{"compound": "monoclinic Cu6Sn5", "space_group": "C2/c, no. 15", "system": "η′-phase structure, axes b < c < a, β = 98°, in shear on (100) along [010], other stresses relaxed", "method": "DFT-r2SCAN", "length of the most stretched Cu–Sn bond at 0% shear strain [Å]": 2.806, "length of the most stretched Cu–Sn bond at 1.4% shear strain [Å]": 2.822, "length of the most stretched Cu–Sn bond at 3.5% shear strain [Å]": 2.850, "length of the most stretched Cu–Sn bond at 7% shear strain [Å]": 2.902, "length of the most stretched Cu–Sn bond at 10.5% shear strain [Å]": 2.965, "length of the most stretched Cu–Sn bond at 14% shear strain [Å]": 3.039}